According to LAK on r²SCAN geometries, an O vacancy (charge +1; the missing O was bonded to 2 Ga and 1 Zn; nearest metals Ga at 1.8 Å, Ga at 1.8 Å, Zn at 2.2 Å, Ga at 3.2 Å and In at 3.4 Å) in InGaZnO4 (amorphous, low density, 5.24 g/cm³) (remark: not checked against measurements; a learned potential made the glass; this form is never the stable one in HSE06) has an In, Ga and H hyperfine-induced ESR width (SD of the full spectrum about its centre) of 41.9 mT, a second-moment width √M2 of the full In, Ga and H ESR hyperfine envelope omitting the nucleus with the largest share of M2 of 24.8 mT and a participation ratio P of the spin distribution (~170-atom cell, whole cell = 1) of 0.059.